First-principles data

TiN(111) capped with a complete F layer in place of the next N layer, reaction Ru(tmm)(CO)3 → Ru(tmm)(CO)2* + CO (Ru(tmm)(CO)3 = tricarbonyl(trimethylenemethane)ruthenium), lateral cell area: 0.93 nm² | r2SCAN+rVV10 | minimum possible magnitude of the transition state's imaginary frequency: 50 1/cm | ZPE(TS) − ZPE(separated reactants): -0.06 eV
hydroxylated α-Al2O3(0001) slab carrying 15.3 bridging OH groups per square nanometer of surface, C atom (in CH3AlCl; bonded to 3 H and Al) of the adsorbed product of the step O-H* + AlMe2Cl → O-AlMeCl* + CH4, at a coverage of 0.73/nm² | r2SCAN ΔSCF on r2SCAN+rVV10 geometries (remark: its lab check passed, but had no case like this; the product may have lower forms) | C 1s core-electron binding energy (CEBE) from the adsorbate-free substrate's vacuum level on a scale anchored to one measured line: 287.21 eV
La dissolved interstitially in amorphous silicon nitride SiN:H with 20% H, mean over the most stable site of each cell | PBEsol on r2SCAN geometries (remark: not checked against measurements; the glass is a bond-switching model; the guest binds to a flaw of the glass in some cells; this method may prefer other sites) | ε(+3/+1) − Ev: 0.61 eV
clean Si(111)-2×2 with adatoms, band of the Si-Si stretch of SiH2 bonded to C and Si (mixed with the motion of the slab's own bonds; one mode per cell) at the reacting site after the step SiH3CH3(g) → SiH2CH3* + H* (at an adatom and the nearest rest atom (bare Si and bare Si)), 1.5 nm² cell | rev-vdW-DF2 (remark: not checked against measurements; the product may have lower forms) | IR intensity per cell with the field normal to the surface: 0.0 km/mol
CH3CH(CH3)OH adsorbed on Si-terminated C54-TiSi2(111) | optB88-vdW//rev-vdW-DF2 (remark: the same calculation in rev-vdW-DF2 missed its lab check on binding energies) | harmonic free energy of adsorption at 10 Pa and 200 °C: 0.59 eV | harmonic free energy of adsorption at 10 Pa and 300 °C: 0.83 eV | harmonic free energy of adsorption at 10 Pa and 400 °C: 1.07 eV
adsorbed HCOOH on W(110) | rev-vdW-DF2 | closest O(ads)–W(surf) contact: 2.13 Å | closest C(ads)–W(surf) contact: 2.20 Å | length of the longest O-C bond within the adsorbed species: 1.47 Å | C–H bond length in the adsorbate: 1.10 Å | O–H bond length in the adsorbate: 0.98 Å
MoO2I2(ads) on Si-terminated MoSi2(112), tetragonal phase | RPBE//rev-vdW-DF2 (remark: the same calculation in rev-vdW-DF2 missed its lab check on binding energies; the surface itself rearranges; some starts fell apart, so it may be short-lived) | harmonic free energy of adsorption at 10 Pa and 200 °C: 0.03 eV | harmonic free energy of adsorption at 10 Pa and 300 °C: 0.33 eV | harmonic free energy of adsorption at 10 Pa and 400 °C: 0.62 eV
hexagonal CaZn5 (P6/mmm, #191), at the r2SCAN equilibrium geometry | DFT-HSE06 | average carrier speed at the Fermi level: 10.7 ×10⁵ m/s
freestanding Hf0.5Zr0.5O2 membrane with (-111) faces and 6 cation layers, derived from the monoclinic P21/c polymorph, Hf and Zr in alternate planes, bare, doped with 1 La for Hf and 1 interstitial H per 44 Å² cell, dopants in the outermost cation layer | PBEsol on r2SCAN+rVV10 geometries (remark: not checked against measurements) | dissolution energy of hexagonal La2O3 together with H2O (displaced host cations form monoclinic HfO2): -1.714 eV per La | dopant-induced shift in the vacuum-level step ΔE_vac (dopant side minus far side): -1.25 eV
hexagonal lanthanum oxide, point defect H(i), spin-polarized, total moment 0 μB at charge state +1 and 1 μB at charge state 0 | HISS (remark: one charge is never the lowest (negative U); this method missed its lab check) | ε(+1/0) − Ev: 5.46 eV | Ec − ε(+1/0): 0.43 eV
amorphous TiO2 with 4.1×10¹⁴ OH/cm², reaction O-[C6H11]* + MoCl5 → O-MoCl4* + [C6H11]Cl at a full inhibitor layer of 3-hexyne (bound by hexyne + H* → C6H11*; 2.7 per nm²), at a gas pressure of 10 Pa, in a 1.46 nm² simulation cell | transition-state theory on HSE06-D3(BJ)//r2SCAN+rVV10 (remark: not checked against measurements; an unconfirmed saddle; one patch of a glass that a learned potential made; with estimated vibrations) | log10(k/s⁻¹) from the adsorbed state at 400 °C: 0.5
tetragonal copper dialuminide (I4/mcm, #140), diffusion of interstitial Br, along [001], the fastest diffusion direction, p(HBr) = p(H2) = 1 bar, assuming a dilute solution and no compound formation | RPBE + harmonic transition-state theory on rescaled r2SCAN geometries and vibrations (remark: not checked against measurements; the small cell strains the interstitial, raising its energy; the small cell strains the saddle, raising its energy; the whole cell distorts at a saddle, so it may depend much on the cell's size; one saddle of the network is mostly a move of host atoms, with an assumed prefactor; one hop wasn't confirmed by a DFT saddle, so a barrier may be higher) | common logarithm of the permeability coefficient in atoms per metre per second at 100 °C: -36.1 | common logarithm of the permeability coefficient in atoms per metre per second at 400 °C: -12.3 | common logarithm of the permeability coefficient in atoms per metre per second at 800 °C: -1.1
Ga-O bond cleavage by H3PO4 in aqueous solution in Ga(OH)2(H2O)-OZn(OH)(H2O)2 (a cluster model for In, Ga, Zn or Sn oxides such as IGZO or ITO), 3 additional explicit water molecules, 1 M etchant, pathway in which the metal first binds the incoming group | r2SCAN-D4/SMD//B3LYP-D4 (remark: this method missed its lab check; includes the metal's uptake of water; the metal may hold too few waters; forms with a further bridge, which can be much lower, were left out) | relative Gibbs energy of the pre-reactive complex (25 °C, separated reactants as zero): -47.6 kJ/mol | free energy of the Ga–O bond-forming transition state TS1 relative to the isolated reactants at 25 °C: -23.2 kJ/mol | Gibbs free energy change from the separated reactants to the bond-intact intermediate bearing a new non-water ligand on the metal center at 25 °C: -57.2 kJ/mol | ΔG of TS2 vs. separated reactants (Ga–O cleavage, 25 °C): -15.3 kJ/mol | relative free energy of the product complex (PC) at 25 °C, with the sum of the isolated reactants set to zero: -57.2 kJ/mol
two-atom system of uncharged Cs and Bi in free space, energies in the center-of-mass system, collision at zero impact parameter, lowest state found | scalar-relativistic PBE0 (remark: not checked against measurements; lacks spin-orbit coupling, which matters here) | classical turning point at 1 eV: 2.572 Å | classical turning point at 3 eV: 2.314 Å | classical turning point at 10 eV: 2.007 Å | classical turning point at 30 eV: 1.702 Å | classical turning point at 100 eV: 1.358 Å
amorphous In-Zn oxide (In:Zn = 1:1), O atom (bonded to 4 In; 3.31 Å from the defect) at interstitial H (charge -1; as a hydroxyl; nearest metals In at 2.3 Å, In at 2.7 Å, Zn at 2.8 Å, In at 2.8 Å and Zn at 3.0 Å) | DFT-r2SCAN (remark: such values missed their lab check; a learned potential made the glass; it may ionize in a larger cell; metals trap two of the electrons, and in HSE06 such forms are almost never as stable as charge +1; includes a lasting rearrangement of the glass) | ¹⁷O QCC (C_Q): -1.50 MHz | ηQ: 0.88
aqueous F⁻ association ([ZrF4(H2O)4] + F⁻ = [ZrF5(H2O)]⁻ + 3 H2O) | ωB97M-V/C-PCM//B3LYP-D4 with no outer waters (remark: the same calculation in ωB97M-V/SMD missed its lab check) | base-10 logarithm of the binding constant K at 25 °C: 22.4
adsorbed HCN on ε-TaN(10-11) (N termination) | rev-vdW-DF2 | zero-point energy change on adsorption (ΔZPE): 0.07 eV | net QTAIM charge on the adsorbate: -1.60 e | work function change upon adsorption at one adsorbate per 1.12 nm²: 0.05 eV | upper end of the adsorbate's harmonic vibrational spectrum: 2900 1/cm
pseudomorphic V on bare TiN(111), ending in Ti | RPBE (remark: the same calculation in r2SCAN+rVV10 missed its lab check on wetting; the slab's magnetism may be an artefact) | differential formation energy per atom of monolayer 1, unstrained bulk metal reference (wetting if negative): 0.39 eV | incremental formation energy per atom of layer 2 vs. unstrained bulk metal: 0.01 eV | incremental formation energy per atom of layer 3 vs. unstrained bulk metal: 0.25 eV | γ(1 ML/substrate) − γ(bare substrate), with μ_metal = E_bulk: 0.81 J m-2 | −E_ads per atom for the first monolayer, relative to free atoms (positive = bound): 4.45 eV
pristine MgO(100), Si atom (bonded to 4 Cl, and to O of the surface) of intact adsorbed SiCl4, at a coverage of 0.71/nm² | r2SCAN+rVV10 (remark: a bond of the surface opens) | Si–Cl bond length: 2.18 Å | Si–O(surf) bond length: 1.65 Å | vertical position with respect to the top non-H surface atom prior to adsorption: 2.2 Å
Pca2₁ HfO2 with La on 6.25% and Nb on 6.25% of the cation sites, (001) film, biaxial strain ε = -2%, one quasi-random cation arrangement in a Hf28La2Nb2O64 cell | r2SCAN+rVV10 | ⟨Z*⟩ of La: 4.38 e | ⟨Z*⟩ of Hf: 5.24 e | ⟨Z*⟩ of Nb: 6.20 e | ⟨Z*⟩ of O: -2.62 e
α-cristobalite SiO2(101) with 4.9 single silanols per nm², etch step (*CH2)2(*O)SiF + HCl(g) → (*CH2)(*O)SiClF + *CH3 (HCl breaking the Si-C back bond; CH2 in place of two of the site's O neighbours), 1.63 nm² cell | ωB97M-V//r2SCAN+rVV10 with a CCSD(T) cluster correction (remark: r2SCAN+rVV10 missed its lab check on barriers) | reaction barrier with respect to the adsorbed reactant: 2.23 eV | energy of the transition state relative to the isolated reactants: 1.78 eV | reverse activation barrier, Ea,rev: 1.76 eV
gas-phase reaction [Sc(NEtMe)3]2 → 2 Sc(NEtMe)3 | a collision-limit estimate on ωB97M(2)//PBE0-D3(BJ) (remark: not checked against measurements) | upper-bound log10 k(p→∞) at 200 °C, with k in s⁻¹: -7.2 | upper-bound log10 k(p→∞) at 300 °C, with k in s⁻¹: -2.3 | upper-bound log10 k(p→∞) at 400 °C, with k in s⁻¹: 1.1
SiCl2OC(CH3)(CHC(CH3)(O))* → acac* + SiCl2* on the Si-terminated PtSi(011) surface (b < a < c), acac: acetylacetonate | rev-vdW-DF2 (remark: the barrier may be far too high, as the path may not begin at the reactant's lowest pose) | breaking O-Si bond distance at the TS: 2.63 Å | imaginary frequency of the transition state (magnitude, rigid slab): 38 1/cm | transition-state net Bader charge of the adsorbate: -0.84 e | ZPE correction to Ea,fwd: -0.07 eV
(001)Si/SiO2 structure (model no. 2), Si atom (bonded to 1 H at 1.71 Å and 4 Si at 2.33 to 2.51 Å; bonded to the added H; 8.1 Å into the Si from the interface) at interstitial H (charge -1; 9.1 Å into the Si from the interface) in a stack | HSE06 ΔSCF (remark: atoms' shifts narrowly missed their lab check; one small model of the interface; the frozen core made Si's shifts 12% too large in test molecules) | Si 2p XPS chemical shift from the mean binding energy inside the defect-free silicon: -0.48 eV